Simulation summary

| Compound | Symmetry | Case | Theory | Remark | Result |
|---|---|---|---|---|---|
| cubic STO | - | substitutional gadolinium on the titanium site, doped with 7.14% gadolinium | r²SCAN | - | net magnetic moment of the simulation cell (spin only) 6.001 μB; maximum local spin moment 6.663 μB |
| tetragonal CsK₄CuO₂Se | P4/mmm | substitutional fluorine on the oxygen site, site fraction 1/8 | r²SCAN | - | net magnetic moment of the simulation cell (spin only) 0.998 μB; maximum local spin moment 0.101 μB |
| triclinic Sr₃Ga₃N₅ | P1̄ | neutral gallium vacancy defect (site 1 of 3), 44-atom simulation cell | r²SCAN | - | net magnetic moment of the simulation cell (spin only) 3 μB; maximum local spin moment 0.688 μB |
| rhombohedral ordered Mg₀.₃₇₅Zn₀.₆₂₅O | R3m | neutral zinc vacancy defect (site 4 of 5), 48-atom simulation cell | WC | doubtful: the moment doesn't fit the electron count, so bands are partly filled on this k-mesh | net magnetic moment of the simulation cell (spin only) 1.831 μB; maximum local spin moment 0.388 μB |
| tetragonal MgCd₂ZnSe₄ | P4̄2m | neutral zinc vacancy defect, 32-atom simulation cell | LDA | doubtful | net magnetic moment of the simulation cell (spin only) 0.003 μB |
| cubic zinc telluride (ZnTe) | F4̄3m | substitutional tin on the tellurium site, site fraction 1/16 | mBJ | doubtful | net magnetic moment of the simulation cell (spin only) 2 μB; maximum local spin moment 0.746 μB |
| rhombohedral Hg₂NiTeO₆ | R3̄ | neutral tellurium-on-mercury antisite, 40-atom simulation cell | r²SCAN+rVV10 | not the ground state | net magnetic moment of the simulation cell (spin only) 8 μB; maximum local spin moment 1.694 μB |
| orthorhombic magnesium orthovanadate (Mg₃V₂O₈) | Cmce | substitutional cobalt on the magnesium site (site 1 of 2), site fraction 1/6 | r²SCAN | - | net magnetic moment of the simulation cell (spin only) 3 μB; maximum local spin moment 2.591 μB |
| vacancy-ordered double perovskite cesium hexaiodotellurate | - | substitutional sulfur on the iodine site, site fraction 1/24 | HSE06+SOC | doubtful: the moment doesn't fit the electron count, so bands are partly filled on this k-mesh | net magnetic moment of the simulation cell (spin only) 0.673 μB; maximum local spin moment 0.204 μB; maximum absolute local orbital moment 0.056 μB |
| monoclinic Al₈P₃As₄Sb | Pm | neutral arsenic vacancy defect (site 3 of 4), 64-atom simulation cell | r²SCAN | - | net magnetic moment of the simulation cell (spin only) 1 μB; maximum local spin moment 0.188 μB |
| trigonal ordered Sn₀.₂₅Si₀.₂₅Ge₀.₅ | P3m1 | substitutional bismuth on the tin site (site 1 of 4), site fraction 1/12 | GGA-PBEsol | doubtful | net magnetic moment of the simulation cell (spin only) 0.346 μB; maximum local spin moment 0.027 μB |
| CuGaBr4 | I-4 | neutral Ga vacancy, 30-atom cell | r²SCAN | - | net magnetic moment of the simulation cell (spin only) 3 μB; maximum local spin moment 0.334 μB |
| triclinic silicon dioxide (SiO₂) | P1 | neutral boron in an interstitial position, 24-atom simulation cell | r²SCAN | - | net magnetic moment of the simulation cell (spin only) 1 μB; maximum local spin moment 0.354 μB |
| tetragonal RuAl₃ | P4₂/mnm | substitutional silicon on the aluminum site (9-fold site), site fraction 1/24 | M06-SX | doubtful | net magnetic moment of the simulation cell (spin only) 0.000 μB; maximum local spin moment 0.000 μB |
| MgNi2O5 | C2221 | neutral Mg interstitial, 32-atom cell | HLE16 | doubtful: the moment doesn't fit the electron count, so bands are partly filled on this k-mesh | net magnetic moment of the simulation cell (spin only) 3.335 μB; maximum local spin moment 1.049 μB |
| RhCoNiAl3 | P4mm | Pt substituting for Rh, 1 in 4 | GGA-PBEsol | doubtful | net magnetic moment of the simulation cell (spin only) 2.145 μB |
| rhombohedral Hg₂Zn₅S₆Te | R3m | neutral mercury vacancy defect (site 1 of 2), 42-atom simulation cell | HSE | doubtful | net magnetic moment of the simulation cell (spin only) 0.000 μB |
| RbLaMo2O8 | P4/nnc | neutral Mo vacancy, 24-atom cell | AM05 | - | net magnetic moment of the simulation cell (spin only) 2 μB; maximum local spin moment 0.300 μB |
| monoclinic Gd₃CI₃ | P2₁/m | substitutional yttrium on the gadolinium site (3-fold site), site fraction 1/12 | HISS | - | net magnetic moment of the simulation cell (spin only) 80.33 μB; maximum local spin moment 7.124 μB |
| tetragonal Ag₂HgO₄ | I4₁/a | neutral silver vacancy defect, 28-atom simulation cell | optB88-vdW | - | net magnetic moment of the simulation cell (spin only) 3.001 μB; maximum local spin moment 0.424 μB |
| rhombohedral Sc₆WO₁₂ | R3̄ | substitutional sodium on the scandium site, doped with 16.7% sodium | MGGAC | - | net magnetic moment of the simulation cell (spin only) 1.997 μB; maximum local spin moment 0.622 μB |
| VBr2 | P-3m1 | neutral Br interstitial, 27-atom cell | rVV10 | not the ground state | net magnetic moment of the simulation cell (spin only) 26 μB; maximum local spin moment 2.684 μB |
| monoclinic CsHPtF₆ | C2 | substitutional antimony on the platinum site, site fraction 1/4 | GGA-PBEsol | - | net magnetic moment of the simulation cell (spin only) 1 μB; maximum local spin moment 0.267 μB |
| Ga5AlAs2Sb4 | Pmm2 | neutral As-on-Ga antisite (site 1 of 5), 24-atom cell | r²SCAN+D3(BJ) | - | net magnetic moment of the simulation cell (spin only) 0.000 μB; maximum local spin moment 0.000 μB |